{"formula": "an O vacancy near the interface of amorphous HfO2 on amorphous Al2O3", "case": "4.1 Å into the amorphous HfO2 from interface 2, at a site bonded to 3 Hf", "xc": "hybrid DFT (HSE06)", "remark": "one site in one model; the glass itself may hold the carrier; a lower structure may be missing; this method missed its lab check", "transition level above valence band of amorphous HfO2 (+2/+1) [eV]": 4.79, "transition level below conduction band of amorphous HfO2 (+2/+1) [eV]": 0.77, "transition level above valence band of amorphous Al2O3 (+2/+1) [eV]": 4.53, "transition level below conduction band of amorphous Al2O3 (+2/+1) [eV]": 0.91}
{"formula": "amorphous indium gallium zinc oxide with an atomic ratio of In:Ga:Zn = 2:1:2", "case": "Ga atom (bonded to 5 O at 1.90 to 1.95 Å), defect-free, melt-quenched sample 3", "xc": "r2SCAN with semicore states", "remark": "such values missed their lab check; a learned potential made the glass", "quadrupole coupling C_Q of ⁷¹Ga [MHz]": 20.9}
{"formula": "CH3CH(CH3)NCHCNCH(CH3)CH3* dissociation to CH3CH(CH3)NCHC* + CH3CH(CH3)N* on CoSi2(111)-Si", "xc": "harmonic transition-state theory on optB88-vdW//rev-vdW-DF2", "remark": "the same calculation in rev-vdW-DF2 missed its lab check on barriers", "log10 of the forward rate constant in s⁻¹ (200 °C)": 1.5, "log10 of the forward rate constant in s⁻¹ (300 °C)": 3.5, "log10 of the forward rate constant in s⁻¹ (400 °C)": 4.9, "log10 of the backward rate constant in s⁻¹ (300 °C, per site at unit coverages)": 6.6}
{"formula": "NbN", "sg": "Fm-3m", "case": "in tension along [111], other stresses relaxed", "xc": "DFT (r2SCAN)", "remark": "in r2SCAN the structure is unstable, or nearly so, even before it's strained", "transverse strain (perpendicular to the load and to [1-10], at 30% tensile strain) [%]": -7.8, "transverse strain (perpendicular to the load and to [1-10], at 32.5% tensile strain) [%]": -8.1, "transverse strain (perpendicular to the load and to [1-10], at 35% tensile strain) [%]": -8.3, "transverse strain (perpendicular to the load and to [1-10], at 37.5% tensile strain) [%]": -8.4, "transverse strain (perpendicular to the load and to [1-10], at 40% tensile strain) [%]": -8.5, "transverse strain (perpendicular to the load and to [1-10], at 42.5% tensile strain) [%]": -8.6}
{"formula": "amorphous indium gallium zinc oxide with an atomic ratio of In:Ga:Zn = 10:1:1", "case": "In atom (bonded to 6 O at 2.08 to 2.32 Å), defect-free, melt-quenched sample 2", "xc": "LAK on r2SCAN geometries", "remark": "such values missed their lab check, which had only other elements; a learned potential made the glass", "quadrupole coupling C_Q of ¹¹⁵In [MHz]": 248}
{"formula": "iodine adatom layer on the NiAl(110) surface exposing both aluminum and nickel", "case": "surface cell area 0.94 nm²", "xc": "RPBE//rev-vdW-DF2", "remark": "not checked against measurements", "mean formation energy per adsorbate (7.5 per nm², against I2(g)) [eV]": -0.77, "mean formation energy per adsorbate (8.5 per nm², against I2(g)) [eV]": -0.66}
{"formula": "individual Mo atom on the (100) surface of Cu", "case": "unreacted with the surface", "xc": "RPBE", "remark": "the same calculation in r2SCAN+rVV10 missed its lab check", "binding energy against the free atom (positive if bound) [eV]": 2.18}
{"formula": "Si(100)-(2×1) surface with one NH2 and one H per dimer and all NH2 groups aligned on one side of the row", "case": "(dimethylamino)trimethylsilane adsorbed, 1.18 nm² supercell", "xc": "ωB97M-V//r2SCAN+rVV10", "remark": "not checked against measurements", "molecular adsorption energy (negative if bound) [eV]": -0.62}
{"formula": "one Cr atom on substrate-free graphene with a V_6 hole (one C6 ring removed) and one F attached to each of its 6 rim atoms", "xc": "HSE06+rVV10 on r2SCAN+rVV10 geometries", "remark": "not checked against measurements; a trap on the path costs more to leave", "barrier to pass through the sheet from where it lands [eV]": 0.70}
{"formula": "decomposition CH2CHCC* → CHCHCC* + H* over Si-terminated PtSi(011), indexed with b < a < c", "xc": "r2SCAN+rVV10//rev-vdW-DF2", "remark": "the same calculation in rev-vdW-DF2 missed its lab check; the surface itself rearranges", "activation barrier from the adsorbed reactant [eV]": 1.15}
{"formula": "gaseous Si(allyl)H3", "xc": "PBE0-D3(BJ)", "dipole moment [D]": 0.57, "HOMO energy [eV]": -7.21, "calculated HOMO-LUMO gap [eV]": 7.03, "zero-point energy [kJ/mol]": 249.1, "standard entropy at 298 K [J/(mol K)]": 323, "harmonic wavenumber of the strongest infrared band [cm-1]": 2211}
{"formula": "polar orthorhombic (Pca21) ZrO2 with Ga on 3.12% of the cation sites and Nb on 3.12% of the cation sites", "case": "unstressed, disorder represented by a single Zr30GaNbO64 quasirandom cell", "xc": "hybrid DFT (HSE06)", "remark": "not checked against measurements", "calculated band gap (counting any defect levels) [eV]": 4.77}
{"formula": "ML AlTe (GaSe prototype) atop polar ML α-In2Se3", "case": "1×1 on 1×1 cells, the polar layer strained to fit, the polar layer's dipole away from GaSe-type AlTe, which lies on its sixfold side", "xc": "r2SCAN+rVV10", "remark": "not checked against measurements", "interlayer binding energy [meV/Å²]": 15.98, "interlayer spacing between the facing atomic planes [Å]": 3.240, "electrostatic potential step (vacuum above minus below) [V]": -1.001, "electron transfer from the polar layer to GaSe-type AlTe [×10¹² cm⁻²]": -7.70}
{"formula": "reaction Ru(CH3NC(CH3)NCH2)(Me-amd)* → Ru(Me-amd)* + CH3NC(CH3)NCH2* on Ru(10-11)", "case": "Me-amd: N,N'-dimethylacetamidinate", "xc": "RPBE//rev-vdW-DF2", "remark": "this method puts whole depositions too far uphill", "reaction energy (each species adsorbed separately) [eV]": -0.27}
{"formula": "amorphous indium-zinc oxide (2:1 In:Zn)", "case": "In atom (bonded to 4 O; to 5 O without the defect; 2.15 Å from the defect) at an O vacancy (charge 0; the missing O was bonded to 3 In and 1 Zn; nearest metals In at 1.7 Å, Zn at 1.8 Å, In at 2.2 Å, In at 3.0 Å and In at 3.3 Å)", "xc": "HSE06 on r2SCAN geometries", "remark": "such values missed their lab check, which had only other elements; a learned potential made the glass; it may ionize in a larger cell", "quadrupole coupling C_Q of ¹¹⁵In [MHz]": 228}
{"formula": "interstitial H near the interface of amorphous Al2O3 on amorphous InGaZnO4", "case": "1.7 Å into the amorphous InGaZnO4 from interface 2, bonded to 1 O at charge +1, bonded to 1 In at charge -1, Fermi level at the VBM of amorphous InGaZnO4, against H2 molecules", "xc": "hybrid DFT (HSE06)", "remark": "one site in one model; not checked against measurements", "formation energy (charge +1) [eV]": -3.00, "formation energy (charge -1) [eV]": 3.68}
{"formula": "wurtzite GaN with Lu on 16.7% of the cation sites", "case": "(0001) film at +3% biaxial strain, one quasi-random Ga40Lu8N48 cell, single domain", "xc": "r2SCAN+rVV10", "remark": "this method missed its lab check", "piezoelectric constant d33,f of a clamped film (along its normal) [pm/V]": 7.80}
{"formula": "initially bare Al(111), after adsorbing 3.6 F per nm²", "case": "reaction HF(g) → F(surface) + 1/2 H2(g), 0.83 nm² cell", "xc": "RPBE//r2SCAN+rVV10", "remark": "r2SCAN+rVV10 missed its lab check; a rebuilt layer, which a real surface needn't reach", "mean reaction energy (from zero up to this coverage) [eV]": -1.22}
{"formula": "individual N atom on the (111) surface of Ag", "xc": "r2SCAN+rVV10", "distance to the nearest Ag atom (at its lowest site) [Å]": 2.07, "height above the clean surface's outermost atom (at its lowest site) [Å]": 1.15, "Bader charge (at its lowest site) [e]": -0.82, "magnitude of its Hirshfeld spin moment (at its lowest site) [μB]": 0.35, "energy in the hcp hollow less that in the fcc hollow [eV]": 0.128}
{"formula": "W(110) (clean surface)", "case": "reaction [C2H5O]* + Mo(NtBu)2(NMe2)2 → NMe2* + [C2H5O]Mo(NtBu)2(NMe2) (Mo(NtBu)2(NMe2)2 = bis(tert-butylimido)bis(dimethylamido)molybdenum) at a full inhibitor layer of ethanol (bound by EtOH → C2H5O* + ½ H2; 6.7 per nm²), less one molecule per cell,, 1.48 nm² supercell", "xc": "rev-vdW-DF2//r2SCAN+rVV10", "remark": "not checked against measurements; the reference layer relaxed to a lower form; the separated products may be too high", "reaction energy (from the separated reactants to the separated products) [eV]": 0.88}
{"formula": "gas-phase reaction MgEt2 + NH3 → MgEt(NH2) + C2H6", "xc": "transition-state theory on ωB97M-V//PBE0-D3(BJ)", "remark": "not checked against measurements; the barrier from the reactants' complex may be much higher", "log10 of the rate per molecule in s⁻¹ under 100 Pa of the co-reactant (200 °C)": 1.5, "log10 of the rate per molecule in s⁻¹ under 100 Pa of the co-reactant (300 °C)": 1.7, "log10 of the rate per molecule in s⁻¹ under 100 Pa of the co-reactant (400 °C)": 1.9}
{"formula": "CoCp(CO)2 adsorbed on dried amorphous SiO2, with strained, exposed Si and 1.4 free OH per nm²", "case": "intact molecule, surface coverage 0.69 nm^-2", "xc": "HSE06-D3//r2SCAN+rVV10", "remark": "the same calculation in r2SCAN+rVV10 missed its lab check; one small patch, and a learned potential made the glass; the surface is metastable, as it has a lower form; at best metastable, as a reacted form is lower in r2SCAN+rVV10", "adsorption energy (negative if bound) [eV]": -0.83}
{"formula": "H interstitial in amorphous In-Ga-Zn-O (In:Ga:Zn = 1:1:2)", "case": "mean over O sites with In2Ga1Zn1 coordination", "xc": "DFT (r2SCAN)", "remark": "a learned potential made the glass; not checked against measurements", "energy relative to the average O site (charge +1) [eV]": 0.20}
{"formula": "tellurantimony (Sb2Te3)", "case": "W atom occupying a Sb lattice site", "xc": "r2SCAN+rVV10", "remark": "the spin is unsure", "unpaired electrons (charge 0)": 3, "local moment on the W atom (charge 0, in its PAW sphere) [μB]": 2.18}
{"formula": "tetragonal Pt3Al", "sg": "P4/mbm, no. 127", "case": "geometry optimized at the r²SCAN level", "xc": "LAK", "product ρλ of resistivity and mean free path (constant mean free path, along a) [×10⁻¹⁶ Ω m²]": 12.6, "product ρλ of resistivity and mean free path (constant mean free path, along c) [×10⁻¹⁶ Ω m²]": 19.2, "product ρλ of resistivity and mean free path (constant mean free path, from the conductivity's mean over directions) [×10⁻¹⁶ Ω m²]": 14.3}
{"formula": "*Al(CH3)2Cl → *Al(CH3)2 + *Cl over Mo(110)", "xc": "optB88-vdW//rev-vdW-DF2", "remark": "the same calculation in rev-vdW-DF2 missed its lab check; it probably has a faster way to split", "activation barrier from the adsorbed reactant [eV]": 0.01, "energy of the transition state relative to the gas-phase reactant [eV]": -1.95}
{"formula": "SiO2 glass with six Si atoms per OH group (represented by Si36O75H6)", "case": "one N2 molecule, most stable site in a single supercell, center 3.21 Å from the nearest unperturbed host atom, shortest guest–host distance d(N–O) = 3.01 Å, static", "xc": "r2SCAN+rVV10", "remark": "the glass is a bond-switching model", "harmonic wavenumber of the guest with the glass held still (highest mode) [cm-1]": 2500, "harmonic wavenumber of the guest with the glass held still (2nd highest mode) [cm-1]": 130, "harmonic wavenumber of the guest with the glass held still (3rd highest mode) [cm-1]": 100, "harmonic wavenumber of the guest with the glass held still (4th highest mode) [cm-1]": 70, "harmonic wavenumber of the guest with the glass held still (5th highest mode) [cm-1]": 60, "harmonic wavenumber of the guest with the glass held still (6th highest mode) [cm-1]": 40}
{"formula": "the reaction cyclo[C(CHCH)CCHCHCH]* + O* → cyclo[C(CCH)CCHCHCH]* + OH* on Ir(211)", "xc": "optB88-vdW//rev-vdW-DF2", "remark": "not checked against measurements", "reaction energy (each species adsorbed separately) [eV]": 0.01}
{"formula": "pristine MgO(100)", "case": "C atom (bonded to 3 H and Al; one of 2 alike) of intact adsorbed AlMe3, adsorbate coverage of 0.71 per nm²", "xc": "PBEsol ΔSCF on r2SCAN+rVV10 geometries", "remark": "its lab check passed, but had no case like this", "core-level C 1s binding energy (from the vacuum level of the adsorbate-free surface, calibrated to one measured line) [eV]": 287.88}
{"formula": "Σ75 (7-51)[11-2] symmetric tilt grain boundary in rock-salt ZrN", "xc": "DFT (r2SCAN)", "radius of the largest interstitial hole, to the nearest nucleus [Å]": 2.57}
{"formula": "uncovered TiN(100) compared with amorphous SiO2 having an OH density of 4.1 nm⁻²", "case": "initial uptake of RuO4 after the inhibitor trichloro(propyl)silane (100 Pa; a layer with a one-molecule gap in each cell wherever it stays), precursor pressure at the surface 10 Pa", "xc": "transition-state theory on optB88-vdW//r2SCAN+rVV10 (no better than guessing on published processes)", "remark": "r2SCAN+rVV10 missed its lab check on sticking probabilities; first steps on ideal surfaces, not a film's selectivity; one patch of a glass that a learned potential made; the limits are for a further step that takes 1 s or no time; the slab has a lower form; this approach missed its lab check on selectivity; uptake on TiN(100) may be too high", "lower limit of log10 of the uptake rate on TiN(100) over that on SiO2 (150 °C)": 10.1, "lower limit of log10 of the uptake rate on TiN(100) over that on SiO2 (250 °C)": 9.0, "lower limit of log10 of the uptake rate on TiN(100) over that on SiO2 (350 °C)": 8.2, "upper limit of log10 of the uptake rate on TiN(100) over that on SiO2 (150 °C)": 22.2, "upper limit of log10 of the uptake rate on TiN(100) over that on SiO2 (250 °C)": 21.1, "upper limit of log10 of the uptake rate on TiN(100) over that on SiO2 (350 °C)": 20.3}
{"formula": "Cu2O(100) with 5.6×10¹⁴ cm⁻² bridging OH (copper native oxide model)", "case": "reaction Ru(dmpd)2 → C14H21Ru* + H* (by C-H scission; Ru(dmpd)2 = bis(2,4-dimethylpentadienyl)ruthenium), 1.43 nm² supercell", "xc": "rev-vdW-DF2//r2SCAN+rVV10", "remark": "r2SCAN+rVV10 missed its lab check on barriers", "activation barrier (from the adsorbed state) [eV]": 1.43, "transition-state energy (relative to the separated reactants) [eV]": 0.68}